Simulation summary

SrB<sub>5</sub>O<sub>7</sub>F<sub>3</sub> (space group Cmc2<sub>1</sub>, orthorhombic) | r²SCAN | bulk modulus: 39 GPa
Ti2AgZn (space group P4mm) | r²SCAN | bulk modulus: 117 GPa
Sc3Mg3Pt2 (space group P-62m) | r²SCAN | bulk modulus: 84 GPa
yttrium sulphate (space group C2/c, monoclinic) | r²SCAN | bulk modulus: 70 GPa
Ba<sub>8</sub>Ge<sub>2</sub>P (space group C2/m, monoclinic) | r²SCAN | bulk modulus: 16 GPa
Fe<sub>2</sub>ZnBa<sub>3</sub>O<sub>9</sub> (space group P-3m1, trigonal) | r²SCAN+U | bulk modulus: 128 GPa
Ni<sub>6</sub>MnAs (space group P4/mmm, tetragonal) | r²SCAN | bulk modulus: 191 GPa
V3Cr2Mn (space group P4/mmm) | r²SCAN | bulk modulus: 115 GPa
Sc3PdAg2 (space group P4/mmm) | r²SCAN | bulk modulus: 98 GPa
Ga<sub>3</sub>ZnMg<sub>12</sub> (space group P4/mmm, tetragonal) | r²SCAN | bulk modulus: 47 GPa
TiRh4Al3 (space group P4/mmm) | r²SCAN | bulk modulus: 213 GPa
Mg4Ir7As6 (space group Im-3m) | r²SCAN | bulk modulus: 173 GPa